[r2SCAN+D3(BJ)] MgCd4TeS4 (Imm2, orthorhombic) (remark: doubtful: it includes the strain energy of another functional's geometry): alloy formation enthalpy from the Imm2 parent compounds MgCd4Te5 and MgCd4S5 = 36.45 meV/atom